YSi2 (P6/mmm), (10-11) surface, 15.7 Å film
functional: HISS
density of states N(E) averaged over approximately EF ± 0.2 eV: 0.438 states/eV per atom